Computed values

Compound, Symmetry, Case, Theory, Remark, Result
tetragonal ordered Sr5Mg0.5Cd0.5, I4/mmm, at the lattice parameters of Ca10MgCd, r²SCAN, -, density of states within about 0.4 eV of the Fermi level 1.039 states/eV per atom
monoclinic MgFe2O3, C2/m, at a pressure of 1.5 GPa, GGA-PBEsol, not the ground state, density of states within about 0.4 eV of the Fermi level 0.578 states/eV per atom; highest zone-centre vibration of the computed cell 491.8 cm⁻¹; largest spin moment on one atom 3.304 μB
CuAu3Ag8, C2/m, -, r²SCAN+D3(BJ)+SOC, -, density of states within about 0.4 eV of the Fermi level 0.244 states/eV per atom
tetragonal Y2IrAuC, P4/mmm, -, rMS-RPBEl, -, density of states within about 0.4 eV of the Fermi level 0.339 states/eV per atom
tetragonal TaSn, I4/mmm, -, GGA-PBEsol, -, density of states within about 0.4 eV of the Fermi level 0.704 states/eV per atom; highest zone-centre vibration of the computed cell 189.8 cm⁻¹
Mg3Zn2Sn, P4/mmm, -, HSE, doubtful, density of states within about 0.4 eV of the Fermi level 0.306 states/eV per atom
hexagonal YAl3C3, P63/mmc, at the lattice parameters of ScAl3C3, GGA-PBEsol, -, density of states within about 0.4 eV of the Fermi level 0.058 states/eV per atom
orthorhombic CaCu2O3, Pmmn, -, GGA-PBEsol, -, density of states within about 0.4 eV of the Fermi level 0.282 states/eV per atom
orthorhombic PtAu2Hg, Cmm2, -, r²SCAN+D3(BJ), -, density of states within about 0.4 eV of the Fermi level 0.305 states/eV per atom
monoclinic Ta4NiIr7, C2/m, -, GGA-PBEsol, -, density of states within about 0.4 eV of the Fermi level 0.582 states/eV per atom; shear modulus (Hill average) 144.1 GPa; Young's modulus (Hill average) 375.6 GPa; highest zone-centre vibration of the computed cell 208.5 cm⁻¹; energy of mixing from TaIr2 and TaNi2 in the Cmmm structure -6.023 meV/atom; Poisson's ratio (Hill average) 0.303
orthorhombic ZrIr2Pt, Cmmm, -, HSE, -, density of states within about 0.4 eV of the Fermi level 0.335 states/eV per atom
triclinic CuNb2S6, P-1, -, PBEsol+SOC, -, density of states within about 0.4 eV of the Fermi level 0.318 states/eV per atom
tetragonal Zr2NiAl8, P4/mmm, -, GGA-PBEsol, -, density of states within about 0.4 eV of the Fermi level 0.391 states/eV per atom; shear modulus (Hill average) 68.44 GPa; Young's modulus (Hill average) 170.8 GPa; elastic constant C11 213.6 GPa; elastic constant C12 49.42 GPa; elastic constant C13 74.38 GPa
HfCoNiIn, I-4m2, -, GGA-PBEsol, -, density of states within about 0.4 eV of the Fermi level 0.827 states/eV per atom; largest spin moment on one atom 0.000 μB
trigonal Cd9InSb2, P-3m1, -, r²SCAN, -, density of states within about 0.4 eV of the Fermi level 0.321 states/eV per atom
monoclinic Mg4Pt3AuAl2, C2, -, r²SCAN, -, density of states within about 0.4 eV of the Fermi level 0.296 states/eV per atom; highest zone-centre vibration of the computed cell 420.7 cm⁻¹